{"formula": "rhombohedral Ru4Os5As6", "sg": "R3, rhombohedral", "xc": "LDA", "electronic density of states near the Fermi level (within about 0.4 eV) [states/eV per atom]": 0.722}
{"formula": "orthorhombic SnPt2LaP", "sg": "Cmme, orthorhombic", "case": "C replacing P, site fraction 1/6", "xc": "r²SCAN+D3(BJ)-ATM", "electronic density of states near the Fermi level (within about 0.4 eV) [states/eV per atom]": 0.456}
{"formula": "triclinic Pd4Zr2HfAs4", "sg": "P1, triclinic", "case": "neutral Pd-on-Zr antisite (5-fold site), 33-atom supercell", "xc": "TASK", "electronic density of states near the Fermi level (within about 0.4 eV) [states/eV per atom]": 0.312}
{"formula": "Nb3Au", "sg": "Pm-3n", "xc": "TM", "electronic density of states near the Fermi level (within about 0.4 eV) [states/eV per atom]": 1.193}
{"formula": "rhombohedral Ti8SiC3", "sg": "R-3m, rhombohedral", "xc": "LDA", "electronic density of states near the Fermi level (within about 0.4 eV) [states/eV per atom]": 0.737}
{"formula": "orthorhombic PtIr5Mo2", "sg": "Amm2, orthorhombic", "xc": "r²SCAN+SOC", "electronic density of states near the Fermi level (within about 0.4 eV) [states/eV per atom]": 0.726}
{"formula": "trigonal GaTi3CN", "sg": "P-3m1, trigonal", "case": "Sn replacing Ga, site fraction 1/8", "xc": "PBEsol", "electronic density of states near the Fermi level (within about 0.4 eV) [states/eV per atom]": 0.397}
{"formula": "orthorhombic Ti10Ge3Si3", "sg": "Amm2, orthorhombic", "xc": "PBEsol", "electronic density of states near the Fermi level (within about 0.4 eV) [states/eV per atom]": 0.716}
{"formula": "tetragonal Al3Ru2", "sg": "I4/mmm, tetragonal", "xc": "SCAN", "electronic density of states near the Fermi level (within about 0.4 eV) [states/eV per atom]": 0.286}
{"formula": "cubic InAgCa2", "sg": "Fm-3m, cubic", "case": "neutral In-on-Ag antisite, 32-atom supercell", "xc": "HSE06", "electronic density of states near the Fermi level (within about 0.4 eV) [states/eV per atom]": 0.486}
{"formula": "CaPd4Ga6", "sg": "P-6m2", "xc": "r²SCAN-L", "electronic density of states near the Fermi level (within about 0.4 eV) [states/eV per atom]": 0.354}
{"formula": "orthorhombic In6Pd6Ca", "sg": "Immm, orthorhombic", "case": "Au replacing Pd (site 2 of 2), with 8.33% gold", "xc": "r2SCAN", "electronic density of states near the Fermi level (within about 0.4 eV) [states/eV per atom]": 0.446}
{"formula": "triclinic Ta3As", "sg": "P1, triclinic", "case": "neutral interstitial As, 32-atom supercell", "xc": "PBEsol", "electronic density of states near the Fermi level (within about 0.4 eV) [states/eV per atom]": 0.564}
{"formula": "Ca6MoO8", "sg": "Fm-3m", "xc": "GAM", "electronic density of states near the Fermi level (within about 0.4 eV) [states/eV per atom]": 0.259, "spin polarization near the Fermi level [%]": 99.99, "max. atomic spin moment ms [μB]": 1.656}
{"formula": "tetragonal Ga9Hf2Mg", "sg": "P4/mmm, tetragonal", "xc": "PBEsol", "electronic density of states near the Fermi level (within about 0.4 eV) [states/eV per atom]": 0.382}
{"formula": "monoclinic LuLa3Te2SeS", "sg": "Pm, monoclinic", "xc": "LDA", "electronic density of states near the Fermi level (within about 0.4 eV) [states/eV per atom]": 0.536}